DFT results

With r2SCAN+D3(BJ)-ATM, we obtain for CsRbOsO4 (I-4) (remark: doubtful: it includes the strain energy of another functional's geometry) an energy of formation of -1.50 eV per atom. Calculations on HfV2C (Cmmm) (on the lattice of HfTi2C) with LDA yield a net moment of 0.00 μB per atom. With r2SCAN, we obtain for NaSrP (P-62m) (on the lattice of NaBaP) a hole mass (harmonic mean over directions) of 0.371 m_e. Calculations on Mo1 V1 Zr1 (Imma) with PBEsol yield an energy of formation of -0.11 eV per atom. With LDA, we obtain for Ti4AgZn (P4/mmm) a density of states within about 0.4 eV of the Fermi level of 0.856 states/eV per atom. With HISS, we obtain for B1 Ca2 Co2 Si1 (C2/m) a volume of 17.4 Å³ per atom. Calculations on C5 Mo1 Si4 (P3m1) with r2SCAN yield a lattice constant a of 3.096 Å, a lattice constant c of 13.10 Å, a density of 4.100 g/cm³ and a mean distance to the nearest neighbour of 1.900 Å. With HSE06, we obtain for Co1 Cu4 Ta1 (F-43m) (on the lattice of TaIrCu4) (remark: doubtful: the cells may be in different spin or electronic states, so their differences needn't come from the stated change) a net moment of 0.23 μB per atom.